Computed values

| Formula | Space group | Method | Magnetization M [Bohr magnetons per atom] |
|---|---|---|---|
| FeRh2Ir2 | Immm | DFT (r2SCAN) | 0.0 |
| TiNbAu6 | C2/m | DFT (r2SCAN) | 0.0 |
| V6AlSb | Pm-3 | DFT (r2SCAN) | 0.2 |
| double perovskite La2CoFeO6 | R-3 | r2SCAN+U | 0.5 |
| Ba2EuMoO6 | Fm-3m | DFT (r2SCAN) | 0.7 |
| CaRhBi2 | P4/nmm | r2SCAN+rVV10 | 0.1 |
| MnInGaS4 | R3m | r2SCAN+rVV10 | 0.0 |
| K3CuMg2Cl9 | C2/m | DFT (r2SCAN) | 0.0 |